Computed values

Ti6Se5O (P-62m, #189); LAK; density of states within about 0.4 eV of the Fermi energy: 0.257 states/eV per atom
BaCa3Zn4Ge4 (C2/m, #12), ε_[001] = -2.4%, uniaxial; HSE06; density of states within about 0.4 eV of the Fermi energy: 0.140 states/eV per atom; energy relative to the unstrained structure: 5.517 meV atom⁻¹; tension-positive uniaxial stress: -3.130 GPa